Computed values

We ran PBEsol on HSE06 bands+SOC on Sc2Se2Te in Immm, orthorhombic (4 GPa) and found that its electron mobility at 300 K (mean over directions) is 87.64 cm²/(V s) and its hole mobility at 300 K (mean over directions) is 307.6 cm²/(V s).